DFT results

With HISS, we obtain for an O dangling bond (backed by one Ge) near the interface of GeO2 on Ge(110) (1.6 Å from interface 1 on the amorphous GeO2 side, EF at the valence-band top of Ge, relative to molecular H2) (remark: one site in one model; the defect moves or rebonds away from this site; its rebonding leaves an atom further out short of a bond; not checked against measurements) a formation energy from the H-passivated site (charge 0) of 1.59 eV.
With r2SCAN meta-GGA, we obtain for the recoil ejection of HfF from the surface of rearranged form of bare monoclinic HfO2(001), then modified (O replaced by 2 F: 2.8 per nm²) (kick along the outward normal to the group HfF as a whole with ligands that it shared with its neighbours, which has 4 Hf-O, 1 Hf-F and 1 F-Hf bonds to the surface and whose Hf lies 1.21 Å below the highest atom, 1.06 nm² cell at 0 K) a mean Bader charge of the F bonded to it (before the kick) of -0.74 e, a mean Bader charge of the Hf bonded to it (before the kick) of 2.63 e and a mean Bader charge of the O bonded to it (before the kick) of -1.30 e.